Formula	Method	Magnetic moment per atom [Bohr magnetons per atom]
T′-phase Pr₂CuO₄	LAK	0.50